Simulation summary

Formula; Space group; Functional; Result
Pd8GeBi2; C2/m; r²SCAN; "size of the Bi NMR quadrupolar coupling CQ 95.4 MHz; highest pure quadrupole resonance frequency of bismuth 14.7 MHz"
CaSc2Ni3; P4/mmm; r²SCAN; "size of the Sc NMR quadrupolar coupling CQ 7.74 MHz; highest pure quadrupole resonance frequency of scandium 1.66 MHz"
HfZrCuIn; P4mm; r²SCAN; "size of the Zr NMR quadrupolar coupling CQ 9.29 MHz; highest pure quadrupole resonance frequency of zirconium 2.79 MHz; principal EFG component Vzz at the Cu site -0.08 ×10²¹ V/m²; quadrupole asymmetry parameter for copper 0.00; size of the Cu NMR quadrupolar coupling CQ 0.413 MHz; highest pure quadrupole resonance frequency of copper 0.207 MHz"
Ca2Ni3CuP4; P-4m2; r²SCAN; "size of the Cu NMR quadrupolar coupling CQ 1.00 MHz; highest pure quadrupole resonance frequency of copper 0.500 MHz"
CsTiSe3; P-1; r²SCAN+rVV10; "size of the Ti NMR quadrupolar coupling CQ 12.6 MHz; highest pure quadrupole resonance frequency of titanium 2.56 MHz"
SrAlAs; Pnma; r²SCAN+rVV10; "size of the Al NMR quadrupolar coupling CQ 9.37 MHz; highest pure quadrupole resonance frequency of aluminum 2.71 MHz; principal EFG component Vzz at the As site 13.8 ×10²¹ V/m²; quadrupole asymmetry parameter for arsenic 0.23; size of the As NMR quadrupolar coupling CQ 104 MHz; highest pure quadrupole resonance frequency of arsenic 52.3 MHz"
Ca2CoRh2; Immm; r²SCAN; "size of the Co NMR quadrupolar coupling CQ 50.7 MHz; highest pure quadrupole resonance frequency of cobalt 10.6 MHz; principal EFG component Vzz at the Rh site -7.01 ×10²¹ V/m²; quadrupole asymmetry parameter for rhodium 0.67"
KMg2Cd2As3; R-3m; r²SCAN+rVV10; "size of the Mg NMR quadrupolar coupling CQ 7.42 MHz; highest pure quadrupole resonance frequency of magnesium 2.23 MHz; principal EFG component Vzz at the Cd site 18.0 ×10²¹ V/m²; quadrupole asymmetry parameter for cadmium 0.00"
PmRhTeO6; P-31c; r²SCAN; "size of the O NMR quadrupolar coupling CQ 6.65 MHz; highest pure quadrupole resonance frequency of oxygen 1.83 MHz"
LiBi3O4I2; Amm2; r²SCAN; "size of the O NMR quadrupolar coupling CQ 3.51 MHz; highest pure quadrupole resonance frequency of oxygen 1.04 MHz"
Ba2InGa7; P-4m2; r²SCAN; "size of the In NMR quadrupolar coupling CQ 192 MHz; highest pure quadrupole resonance frequency of indium 32.0 MHz"
HfNiPdPt; Pmmm; r²SCAN; "size of the Ni NMR quadrupolar coupling CQ 11.7 MHz; highest pure quadrupole resonance frequency of nickel 5.85 MHz; principal EFG component Vzz at the Pd site -7.45 ×10²¹ V/m²; quadrupole asymmetry parameter for palladium 0.63; size of the Pd NMR quadrupolar coupling CQ 119 MHz; highest pure quadrupole resonance frequency of palladium 33.4 MHz"